Calculated properties

Q: What does RPBE//rev-vdW-DF2 give for NH2 dissociation to NH + H on Ru(0001) with 5.9 preadsorbed NH per nm² (slab cell with a surface area of 1.02 nm²) (remark: not checked against measurements; the layer rearranges into a lower form than its reference)?
A: The surface reaction energy ΔE, each adsorbate in its own cell is -0.34 eV.

Task: estimate the rev-vdW-DF2 result for the reaction BH3* → BH2* + H* on Mo(110) precovered with 1.7 (CH3)3CN per nm² (1.75 nm² cell) (remark: not checked against measurements).
Answer: surface reaction energy ΔE, each adsorbate in its own cell -0.30 eV

Task: estimate the rev-vdW-DF2//r²SCAN+rVV10 result for the reaction OH* + HCOOH → O2CH* + H2O on methylated amorphous SiO2 as a model for SiOCH, with 2.8 Si–CH3 nm⁻² and 1.4 OH nm⁻² (in-plane cell area 1.45 nm²) (remark: not checked against measurements; one patch of a glass that a learned potential made; the slab may have a lower form).
Answer: reaction energy before product desorption, relative to the separated reactants -0.20 eV, energy of the separated products relative to the separated reactants 0.12 eV and desorption energy of the gaseous by-product 0.32 eV